Calculated properties

Compound & Symmetry & Case & Theory & Remark & Result \\
\hline
monoclinic Lu$_{4}$PAsBiSb & P2/m, monoclinic & - & r2SCAN & - & ΔH$_{f}$ -1.37 eV/atom \\
tetradymite-type Bi2Te2Se & R-3m & -1.5% uniaxial strain along [1-100] & PET-OMat-S+D3(BJ) (machine-learned potential) & - & strain energy per atom 1.039 meV/atom; uniaxial normal stress (compression negative) -0.641 GPa \\
monoclinic Al$_{4}$N$_{3}$P & Pm, monoclinic & - & TPSS & - & harmonic average of the effective mass of holes over crystal directions 0.402 m_0 \\
Pb4GeSe3Te2 & R3m & - & GFN1-xTB (tight binding) & without LO-TO splitting & maximum zone-center phonon frequency (no LO-TO splitting) 187 cm-1 \\
monoclinic TaLi$_{3}$O$_{4}$ & C2/m, monoclinic & - & r2SCAN & doubtful: two programs disagree under PBEsol & static k value 35.3 \\
InGa4Sb5 & I-4m2 & - & SevenNet-l3i5 (machine-learned potential) & - & volume 31.0 Å3/atom \\
ZrZnSn2 & P4/mmm & - & PET-OMat-S (machine-learned potential) & - & elastic stiffness constant C$_{44}$ 27.89 GPa; ν$_{H}$ 0.415 \\
Te4SbAs3I4 & Cm & - & r²SCAN+D3(BJ) & - & ΔH$_{f}$ -0.27 eV/atom \\
Mg4Zn2S4TeSe & Cm & - & HSE06 & - & lattice parameter a 7.084 Å; b-axis length 12.14 Å; lattice parameter c 6.653 Å; ρ 3.267 g/cc; mean NN distance 2.428 Å; β angle of the conventional unit cell 90.16 degrees \\
Rh5Ru & P4/mmm & - & PBEsol & - & ρ$_{0λ}$ within the basal plane 3.705 10⁻¹⁶ Ω m²; ρ × λ parallel to the c axis 5.261 10⁻¹⁶ Ω m²; ν$_{H}$ 0.248; polycrystalline longitudinal sound velocity 6.587 km/s; transverse wave speed c$_{T}$ in a polycrystalline solid 3.813 km/s; θ$_{D}$^el 529.5 K \\
monoclinic HgZnPd$_{10}$ & C2/m, monoclinic & - & r2SCAN & - & average distance between Zn and its 12 nearest neighbours 2.742 Å; average distance between Hg and its 12 nearest neighbours 2.816 Å \\
rhombohedral In$_{5}$B$_{2}$PSb$_{6}$ & R3m, rhombohedral & - & BEEF-vdW & - & density of states within about 0.4 eV of the Fermi energy 0.094 states/eV per atom \\